According to HSE06 on r²SCAN+rVV10 geometries, a free-standing (100) film of 6 cation layers cut from polar orthorhombic (Pca21) HfO2 (polar axis c, with 2 NH3 taken up on each face per 25 Å² cell) (remark: not checked against measurements; it may have no barrier to the lower form; sensitive to the arrangement of H; only metastable; the k-mesh can miss a band edge) has an IP (average of both sides) of 4.85 eV, an EA (average of both surfaces) of 0.68 eV and a calculated E_g (counting any surface states) of 4.17 eV. According to one-shot HSE06 on r²SCAN+rVV10 orbitals and geometries, an unsupported 3-cation-layer (001) slab cleaved from ferroelectric o-ZrO₂ (Pca21) (polar axis c, 1×2 cell, with 1 × (O²⁻ added on the positive face and O²⁻ taken off on the negative face) per 53 Å² cell) (remark: this method missed its lab check; it may have no barrier to the lower form; only metastable; the k-mesh can miss a band edge) has an IE from the bulk valence band edge (P⁺ face) of 9.07 eV and an ionisation potential from the bulk valence band maximum at the negatively polarised face of 8.38 eV. At the HSE06 on r²SCAN+rVV10 geometries level, a T-phase (P42/nmc) Hf₀.₅Zr₀.₅O₂ (100) film with 8 layers of metal ions and vacuum on both sides (indexed on a 3.6 × 3.6 × 5.2 Å cell, Hf and Zr in alternate planes, at +3% biaxial strain, bare) (remark: this method missed its lab check; it may have no barrier to the lower form; only metastable; the k-mesh can miss a band edge) shows a bulk-referenced ionization potential (average of the two surfaces) of 7.76 eV.